First-principles data

When a Si atom (bonded to C and 3 Cl, and to O of the surface) of intact adsorbed SiMeCl3 on amorphous HfO2 with 6.7 OH per nm² (coverage 0.84 per nm²) is calculated with PBEsol ΔSCF on r2SCAN+rVV10 geometries (remark: not checked against measurements; one small patch, and a learned potential made the glass; at best metastable, as a reacted form is lower; a bond of the surface opens), the core-level Si 2p3/2 binding-energy shift (relative to Si bonded to C and 3 Cl in gaseous SiMeCl3) is -2.01 eV.
We ran HSE06 ΔSCF on r2SCAN+rVV10 geometries on a Si atom (in a molecule with no bond to the surface; bonded to 3 O and C) of intact adsorbed Si(nPr)(OMe)3 on (101) surface of α-cristobalite SiO$_{2}$ bearing 2.4 trimethylsiloxy and 2.4 OH groups per square nanometer (coverage 0.61 per nm²) (remark: not checked against measurements; one of several forms of this termination) and found that its core-level Si 2p3/2 binding-energy shift (relative to Si bonded to 3 O and C in gaseous Si(nPr)(OMe)3) is -0.29 eV.